First-principles data

Crystal  Space group  Method  Result
Fe5Co2Pd2Pt  Amm2  DFT-PBEsol  average DOS within approximately ±0.2 eV of the Fermi level 0.769 states/eV per atom; spin polarization near E_F -57.22 %; largest local magnetic moment (spin contribution) 2.830 Bohr magnetons
trigonal Ga2NAs  No. 156  DFT-PBE  theoretical density 5.460 g/cm3; mean distance to the closest neighbouring atom 2.118 angstrom; unit-cell edge length a 3.625 angstrom; unit-cell edge length c 6.102 angstrom; mean N-site bond distance (CN = 4) 2.110 angstrom